First-principles data

Co(EtCp)2 adsorbed on α-cristobalite SiO2(101) with 4.9 single silanols per nm², 0.61 intact molecules per nm²; r2SCAN+rVV10; surface distortion energy: 0.06 eV; energy cost of distorting the adsorbate from its free geometry to its adsorbed geometry: 0.05 eV; interaction energy (E_int) of the distorted fragments, adsorbate and surface: -0.99 eV; Ec^nl contribution to E_ads: -0.54 eV